Calculated properties

Formula & Symmetry & Case & Method & Remark & Result \\
\hline
Pd_5 on single-layer WSe2 & - & lowest heaped or upright form & r2SCAN+rVV10 & - & minimum Pd-Pd interatomic distance in the cluster 2.52 Å; min. distance to a surface selenium atom 2.35 Å; qB(cluster) -0.01 e; net Hirshfeld spin moment of the cluster 1.7 Bohr magnetons; cluster/support interaction energy with the isolated cluster kept at its adsorbed geometry (positive for attraction) 3.54 eV \\
bare RuAl(110) & - & surface Ru atom (bonded to 6 Al and 4 Ru, and to O of the adsorbate; level with the adsorbate-free surface's top heavy atom) beside intact adsorbed MoOCl4, coverage 1.00 per nm² & RPBE ΔSCF on r2SCAN+rVV10 geometries & its lab check passed, but had no case like this; its calibration, in a metal, may not carry over; at best metastable, as a reacted form is lower & Fermi-referenced Ru 3d5/2 XPS binding energy calibrated to a single measured peak 278.56 eV \\
amorphous InGaZnO4 with 6.9×10¹⁴ OH/cm² & - & reaction O-H* + SiMe3(NMe2) → O-SiMe3* + HNMe2 (SiMe3(NMe2) = (dimethylamino)trimethylsilane), 1.16 nm² cell, gas at 10 Pa & transition-state theory on r2SCAN+rVV10 & this method missed its lab check on sticking probabilities; one patch of a glass that a learned potential made; the slab has a lower form & activation energy for reaction out of the adsorbed state from the Arrhenius equation at 250 °C 0.61 eV; lg(A/s⁻¹) for the forward reaction of the adsorbed reactant, T = 250 °C 12.6; log10(k/s⁻¹) from the adsorbed state at 250 °C 6.8; log10 of the backward rate constant (s⁻¹) at 250 °C -0.1; log10 of the reactive sticking coefficient at 250 °C -3.6 \\
alpha-SnO & - & point defect Y_Sn & DD-RSH-CAM + a hydrogenic model with r2SCAN's band mass & an unsure finite-size correction; the host's gap may be too wide; this method missed its lab check & (+1/0) charge transition level above the VBM 0.49 eV; (+1/0) charge transition level below the CBM 0.01 eV \\
Zr(NMe2)4 adsorbed on α-cristobalite SiO2(101) with 4.9 Si-CH3 per nm² & - & coverage 0.61 per nm², intact & rev-vdW-DF2//r2SCAN+rVV10 & not checked against measurements & adsorption energy, negative when adsorption is favourable -0.51 eV \\
SiCl2 adsorbed on OH-terminated amorphous HfO2 (6.7 OH nm⁻²) & - & coverage 0.84 per nm², intact & rev-vdW-DF2//r2SCAN+rVV10 & not checked against measurements; one small patch, and a learned potential made the glass; a bond of the surface opens & adsorption energy, negative when adsorption is favourable -1.76 eV \\
bare C54-TiSi2(001) & - & F atom (in C4F5; bonded to C; F-C 1.36 Å; one of 4 alike) of reacted octafluorocyclobutane (split into F (on Ti), C4F5 (on Ti) and 2 × F (on Si and Ti)), coverage 0.64 per nm² & RPBE ΔSCF on r2SCAN+rVV10 geometries & not checked against measurements; the thin slab distorts; the surface is metastable, as it has a lower form; other products may be lower & F 1s binding energy plus the adsorbate-free surface's work function minus the 1s binding energy of F bonded to C in gaseous C4F8 -4.26 eV \\
cubic Ir & No. 225 & Rh solute–vacancy exchange jump into a neighboring Ir site, 2.72 Å jump with fractional vector 0, 0.5, 0.5 & r2SCAN + a wind-force scattering model & this method missed its lab check; the calculated sign isn't robust; its sign is often wrong in transition metals & wind effective valence times resistivity, K, with the current parallel to the atomic jump (negative sign for a wind force along the electron flow) -5 uOhm cm \\